Calculated properties

[revPBE] La2TiFeO6 (space group P4/mmm, tetragonal): DOS near EF (about ±0.2 eV) = 0.306 states/eV per atom, spin polarization ratio near the Fermi energy = -44.86 %, largest single-site spin moment (m_max) = 3.079 μ_B
[DFT-PBEsol] GaAl (space group R-3m): DOS near EF (about ±0.2 eV) = 0.402 states/eV per atom, Fermi-surface average of vF = 14.31 10⁵ m/s, energy difference ΔE with respect to the Cm phase = -2.39 meV/atom
[DFT-PBEsol] Ni2NCl (space group P3m1, trigonal): DOS near EF (about ±0.2 eV) = 0.779 states/eV per atom, Fermi-surface average of vF = 2.480 10⁵ m/s
[DFT-PBE] BaLaBi (space group I4/mmm, tetragonal): DOS near EF (about ±0.2 eV) = 1.263 states/eV per atom
[revTPSS] hexagonal FeSe (space group P63/mmc), +1.5% biaxial strain in the (0001) plane: DOS near EF (about ±0.2 eV) = 0.956 states/eV per atom, Fermi-surface average of vF = 3.277 10⁵ m/s, spin polarization ratio near the Fermi energy = -41.15 %, largest single-site spin moment (m_max) = 2.524 μ_B
[DFT-PBE] Li4HgGeO4 (space group C2/m, monoclinic), at p = 12 GPa (remark: doubtful): DOS near EF (about ±0.2 eV) = 0.144 states/eV per atom
[DFT (LDA)] V2AlC MAX phase (space group P63/mmc), +1.2% uniaxial strain along [11-20]: DOS near EF (about ±0.2 eV) = 0.539 states/eV per atom, strain energy = 1.596 meV/atom, uniaxial normal stress (compression negative) = 3.832 GPa
[SCAN] Ge2Ga2Te5 (space group P-3m1, trigonal): DOS near EF (about ±0.2 eV) = 0.393 states/eV per atom